Calculated properties

Cr3Se8 (space group R-3), neutral Se vacancy (4-fold site), 33-atom cell; HSE; total spin magnetic moment of the cell: 26.01 μB; largest local spin magnetic moment μ_spin: 3.263 μB